- IrAl [Pm-3m], point defect La_Al: r²SCAN net Bader charge of lanthanum 1.22 e, magnetic moment on the La atom 0 μ_B, relaxation volume 20.1 Å3, d_min(La-Ir) 2.76 angstrom, d_min(La-Al) 3.07 angstrom